* Y₈Ge₃SbTe₄ in R3̄m: r²SCAN+rVV10 real part of the relative permittivity at 633 nm 7.5, imaginary part of the dielectric function at 633 nm 12
* Y2Pd5Au in I4/mmm: r2SCAN real part of the relative permittivity at 633 nm 13, imaginary part of the dielectric function at 633 nm 27
* lanthanum rhodium antimonide (LaRhSb) in Pnma: r2SCAN real part of the relative permittivity at 633 nm 7.1, imaginary part of the dielectric function at 633 nm 12
* strontium palladium antimonide (Sr₂PdSb₃) in Pmm2: r²SCAN+rVV10 real part of the relative permittivity at 633 nm -0.76, imaginary part of the dielectric function at 633 nm 19
* intermetallic Sr₂Au₄In₂Ga in I4/mmm: r2SCAN real part of the relative permittivity at 633 nm -11, imaginary part of the dielectric function at 633 nm 11
* intermetallic Nb₃Mo₄Cr in P4/mmm: r2SCAN real part of the relative permittivity at 633 nm -6.7, imaginary part of the dielectric function at 633 nm 30
* intermetallic Y₄MgIn₃ in I4/mmm: r2SCAN real part of the relative permittivity at 633 nm -3.2, imaginary part of the dielectric function at 633 nm 25
* Ba2Au3In4Sb in P-4m2: r2SCAN real part of the relative permittivity at 633 nm -2.8, imaginary part of the dielectric function at 633 nm 18
* intermetallic CaMg₆Zn₆ in P6/mmm: r2SCAN real part of the relative permittivity at 633 nm -25, imaginary part of the dielectric function at 633 nm 25
* Pd₇SbAs₂ in I4/mmm: r2SCAN real part of the relative permittivity at 633 nm -6.3, imaginary part of the dielectric function at 633 nm 15
* calcium rhodium iridium carbide (CaRh₂IrC) in P4/mmm: r2SCAN real part of the relative permittivity at 633 nm -0.05, imaginary part of the dielectric function at 633 nm 25
* intermetallic Zn₂Ga₈Al₃ in Cmmm: r2SCAN real part of the relative permittivity at 633 nm -44, imaginary part of the dielectric function at 633 nm 29
* Y₆C₂AsSe₃ in C2/m: r2SCAN real part of the relative permittivity at 633 nm 9.4, imaginary part of the dielectric function at 633 nm 5.8
* dizirconium silicide (Zr₂Si) in I4/mmm: r2SCAN real part of the relative permittivity at 633 nm -0.11, imaginary part of the dielectric function at 633 nm 23
* hafnium titanium nitride (Hf₅TiN₅) in C2/m: r2SCAN real part of the relative permittivity at 633 nm -5.9, imaginary part of the dielectric function at 633 nm 11
* intermetallic PdPtIn₂ in P4/mmm: r2SCAN real part of the relative permittivity at 633 nm -3.8, imaginary part of the dielectric function at 633 nm 10
* SrRhGeN in P4/nmm: r2SCAN real part of the relative permittivity at 633 nm 6.3, imaginary part of the dielectric function at 633 nm 12
* Rh2Ir in I4/mmm: r2SCAN real part of the relative permittivity at 633 nm -35, imaginary part of the dielectric function at 633 nm 39
* Sc4Rh2PdGa in R-3m: r2SCAN real part of the relative permittivity at 633 nm -2.1, imaginary part of the dielectric function at 633 nm 6.9
* scandium niobium carbide (ScNbC₂) in P6₃/mmc: r2SCAN real part of the relative permittivity at 633 nm -1.7, imaginary part of the dielectric function at 633 nm 15
* scandium palladium silicide (Sc₂PdSi₃) in Cm: r2SCAN real part of the relative permittivity at 633 nm 0.08, imaginary part of the dielectric function at 633 nm 20
* Ba2Zn3Ga5 in Ibam: r2SCAN real part of the relative permittivity at 633 nm -2.1, imaginary part of the dielectric function at 633 nm 20
* tantalum germanide (Ta₁₀Ge₇) in P3̄1m: r2SCAN real part of the relative permittivity at 633 nm -1.0, imaginary part of the dielectric function at 633 nm 23
* intermetallic Fe₃Ni₄ in I4/mmm: r2SCAN real part of the relative permittivity at 633 nm -7.3, imaginary part of the dielectric function at 633 nm 26